Calculated properties

Compound & Space group & Method & Result \\
\hline
Bi$_{2}$ScO$_{4}$I & #123 & r²SCAN & ab-plane effective electron mass 0.20 m0; electron effective mass along c 0.41 m0 \\
C$_{9}$H$_{5}$BrO$_{2}$ & #4 & r2SCAN+rVV10 & effective electron mass in the b direction 1.4 m0; effective electron mass in the a direction 7.3 m0 \\
Na2CuMnBr6 & P1 & r2SCAN+U+rVV10 & m$_{e}$* at 14° from [1−10] 13 m0; m$_{e}$* at 8° from [110] 44 m0 \\
K$_{2}$RuTe$_{3}$O$_{12}$ & #166 & r²SCAN & ab-plane effective electron mass 3.5 m0; electron effective mass along c 48 m0 \\
Th2(CN2)N2 & I4/mmm & r²SCAN & ab-plane effective electron mass 0.48 m0; electron effective mass along c 2.4 m0 \\
BaB$_{2}$S$_{3}$O$_{13}$ & #62 & r²SCAN & electron effective mass along c 0.57 m0; effective electron mass in the a direction 0.60 m0; effective electron mass in the b direction 0.66 m0 \\
PrTa$_{3}$O$_{9}$ & #11 & r²SCAN & effective electron mass in the b direction 0.58 m0; m$_{e}$* at 11° from [10−1] 0.96 m0; electron mass in a direction 22° away from the perpendicular to the b–c plane 2.3 m0 \\
C13H12AgN3O3 & P-1, #2 & r2SCAN+rVV10 & m$_{e}$* at 3° from [011] 2.2 m0; m$_{e}$* at 8° from [1−11] 16 m0; m$_{e}$* at 23° from [110] 30 m0 \\